InTlSr<sub>2</sub>Br<sub>2</sub>Cl<sub>4</sub> (P1, no. 1) by PBEsol -> polycrystalline shear modulus in the Voigt-Reuss-Hill approximation 5.57 GPa, VRH-averaged elastic modulus E 15.16 GPa, highest zone-center phonon frequency of the computed cell 216.9 cm⁻¹, mixing energy relative to Sr<sub>2</sub>TlInBr<sub>6</sub> and Sr<sub>2</sub>TlInCl<sub>6</sub> in the R3 structure 0.860 meV atom⁻¹, ν<sub>VRH</sub> 0.362, longitudinal wave speed c<sub>L</sub> in a polycrystal 2.575 km/s
KNaIn2Si2 (P4mm) by PET-MAD-S 1.6 (machine-learned potential) -> E<sub>f</sub> -0.03 eV/atom
SnCu<sub>2</sub>Rh (C2/m, no. 12) by PBEsol -> density of electronic states g(E) within roughly 0.4 eV on either side of the Fermi level 0.447 states/eV per atom, highest zone-center phonon frequency of the computed cell 230.0 cm⁻¹
Bi<sub>2</sub>AsSe<sub>2</sub> (C2/m, no. 12) by PBEsol0 -> average volume per atom 26.8 Å³ per atom
Sn<sub>2</sub>Zn<sub>2</sub>As<sub>3</sub>Sb (C2, no. 5) by MACE-MPA-0 (machine-learned potential) (remark: without LO-TO splitting) -> highest-frequency Γ mode without LO–TO splitting 226 cm⁻¹
SrCs<sub>2</sub>Cl<sub>4</sub> (I4/mmm, no. 139), keeping the Cs<sub>2</sub>CaCl<sub>4</sub> lattice by r2SCAN -> static dielectric constant ε<sub>0</sub> 8.8
Sn<sub>2</sub>MoHfS<sub>8</sub> (C2/m, no. 12), +1.5% (010) biaxial strain, out-of-plane dimension fixed by PET-OMat-S (machine-learned potential) (remark: without LO-TO splitting) -> highest-frequency Γ mode without LO–TO splitting 319 cm⁻¹
Au<sub>3</sub>Sr<sub>2</sub>Ge (R-3m, no. 166), -1.5% (0001) biaxial strain by r2SCAN -> frequency of the lowest Γ-point optical mode (negative values denote imaginary frequencies) 33.88 cm⁻¹
H2I3 (Fdd2) by LDA -> E<sub>f</sub> -0.33 eV/atom
Al<sub>2</sub>PdZr<sub>2</sub> (P4/mbm, no. 127) by EAM (force field) (remark: without LO-TO splitting) -> highest-frequency Γ mode without LO–TO splitting 330 cm⁻¹
Mg<sub>4</sub>Na<sub>2</sub>Cs<sub>2</sub>SbAs<sub>3</sub> (I4mm, no. 107) by r2SCAN -> static dielectric constant ε<sub>0</sub> 12.1
GaIn<sub>3</sub>ScN<sub>5</sub> (R3m, no. 160) by PET-OMat-S (machine-learned potential) -> frequency of the lowest Γ-point optical mode (negative values denote imaginary frequencies) 51.93 cm⁻¹, directionally averaged lattice thermal conductivity κ<sub>L</sub> at 300 K 40.41 W/m-K, basal-plane (⊥ c) lattice thermal conductivity at T = 300 K 49.38 W/m-K, κ<sub>L</sub> along the c axis at 300 K 22.47 W/m-K, average lattice thermal conductivity of the isotopically pure crystal at 300 K 40.95 W/m-K